formula	symmetry	case	functional	remark	result	measured
(001) InCa3N3 surface	Cmcm, No. 63	10.0 Å film	vdW-DF-C09	-	theoretical band gap 0.4 eV	-
Y3LaO6	R3, No. 146	-	HSE06 hybrid DFT	-	theoretical widest gap near the Fermi level 5.735 eV; theoretical gap between filled and empty levels 5.735 eV	-
Cu2Pd3AgTa2	I4/mmm, No. 139	-	r2SCAN meta-GGA	doubtful	energy of mixing from TaAg2Cu and TaPd2Cu in the P4/mmm structure 0.996 meV/atom	-
Pd7Ti	I4/mmm, No. 139	-	optB88-vdW	-	density of states within about 0.2 eV of the Fermi level 0.870 states/eV per atom	-
Rb2TeCl2Br4	I4/m, No. 87	-	r2SCAN meta-GGA	-	hole mass (harmonic mean over directions) 1.392 m_e	-
(100) AgBaSeF surface	P4/nmm, No. 129	8.6 Å film	r2SCAN+SOC	doubtful: it includes the strain energy of another functional's geometry	surface energy 0.6 J/m2	-
ZnNbTi2	P4/mmm, No. 123	Ta_Nb defect, 1 in 8	rev-vdW-DF2	-	density of states within about 0.4 eV of the Fermi level 1.053 states/eV per atom	-
potassium niobate (KNbO3)	Pm-3m, No. 221	-	SevenNet-l3i5 (machine-learned potential)	-	shear modulus (Hill average) 103.2 GPa; Young's modulus (Hill average) 258.3 GPa; elastic constant C11 378.1 GPa; elastic constant C12 71.29 GPa; elastic constant C44 78.70 GPa; Poisson's ratio (Hill average) 0.252	C11 = 255 GPa (cubic perovskite), C12 = 80 GPa (cubic, high-temperature cubic phase), C44 = 90 GPa (cubic, high-temperature cubic phase)
MgZn2SSe2	I-4m2	Te substituting for Se, 1 in 10	HSE06 hybrid DFT	-	lattice constant a 4.035 Å; lattice constant c 17.26 Å; mean distance from the doped site to its 4 nearest neighbours 2.665 Å; change in volume per atom 1.632 %	-
(010) Cu2Ca3O5 surface	Immm, No. 71	5.7 Å film	SevenNet-0 (machine-learned potential)	-	surface energy 1.1 J/m2	-
(10-10) MoZr2B6 surface	P6/mmm, No. 191	4.6 Å film	SG4	-	work function 4.0 eV	-
(11-20) Al3In2P3Sb2 surface	R3m, No. 160	4.2 Å film	HLE16	-	electron affinity 4.3 eV	-
B4 magnesium selenide	-	Ga_Mg defect, 1 in 24	r2SCAN meta-GGA	-	substitution energy 2.8 eV	-
(010) CaSr5O6 surface	C2/m, No. 12	16.1 Å film	r2SCAN meta-GGA	-	surface energy 1.3 J/m2	-
(110) Ni2PtFe2Mn surface	P4mm, No. 99	7.4 Å film	DFT (PBEsol)	not the ground state	work function 4.7 eV	-
PdCu2SiTe4	I-42m, No. 121	neutral Cu_Si defect, 32-atom cell	HSE06 hybrid DFT	-	density of states within about 0.4 eV of the Fermi level 0.429 states/eV per atom	-
sodium pyrosulfate (Na2S2O7)	P-1, No. 2	neutral V_O defect (site 2 of 7), 44-atom cell	HSE06 hybrid DFT	-	mean outward shift of the defect site's first shell of neighbours -0.127 Å; largest shift of a host atom 0.407 Å	-
(100) Sc4CNO2 surface	I4/mmm, No. 139	6.7 Å film	HSE06 hybrid DFT	-	work function 2.0 eV	-
WMoRb2Br12	R-3m, No. 166	-	HSE06 hybrid DFT	-	theoretical band gap 0.6 eV	-
Ca3Zn2Ge4	C2/m	(010) surface, 8.4 Å film	r2SCAN meta-GGA	-	theoretical band gap 0.0 eV	-
CoFe8	I4/mmm, No. 139	-	SevenNet-0 (machine-learned potential)	-	lowest optical phonon at the zone centre (negative if imaginary) 29.62 cm⁻¹	-
W12V14Ti	I4/mmm, No. 139	-	TM	-	density of states within about 0.4 eV of the Fermi level 1.076 states/eV per atom	-
WMoTe2SSe	-	sheet	r2SCAN meta-GGA	-	energy of mixing from WMoS3Se and WMoTe3Se as such sheets 7.684 meV/atom	-
indium sulfide (In2S3)	-	sheet	HSE06 hybrid DFT	-	electron affinity 4.6 eV	-
(101) Zn4AgSr5 surface	P4/mmm, No. 123	14.9 Å film	DFT (PBEsol)	-	surface energy 0.7 J/m2	-
HNiOCl	P63mc	(11-20) surface, 6.6 Å film	SevenNet-0 (machine-learned potential)	-	surface energy 0.4 J/m2	-
CoHf3	Cmcm, No. 63	neutral V_Hf defect (14-fold site), 24-atom cell, Co-rich	DFT (PBEsol)	-	formation energy 2.6 eV	-
Bi2Y3S	P-3m1, No. 164	-	SevenNet-0 (machine-learned potential)	-	shear modulus (Hill average) 19.72 GPa; Young's modulus (Hill average) 53.58 GPa; elastic constant C11 89.74 GPa; elastic constant C12 46.84 GPa; elastic constant C13 54.58 GPa; elastic constant C33 77.28 GPa	-
Hf2Ge	I4/mcm, No. 140	Al_Ge defect, 1 in 8	r2SCAN meta-GGA	-	substitution energy 1.0 eV	-
Al2PtCo	P21, No. 4	-	PET-OMat-S (machine-learned potential)	-	shear modulus (Hill average) 71.14 GPa; Young's modulus (Hill average) 186.7 GPa; highest zone-centre vibration of the computed cell 380.3 cm⁻¹; energy of mixing from PtAl and CoAl in the P213 structure 5.715 meV/atom; Poisson's ratio (Hill average) 0.312; longitudinal speed of sound in a polycrystal 5.254 km/s	-
TaTiCo6	Pmm2	-	DFT (PBEsol)	-	formation energy -0.2 eV/atom	-
AgAuZr2	P4mm, No. 99	neutral Zr_Au defect, 32-atom cell, from the pure elements	r2SCAN+SOC	doubtful: it includes the strain energy of another functional's geometry	formation energy 2.4 eV	-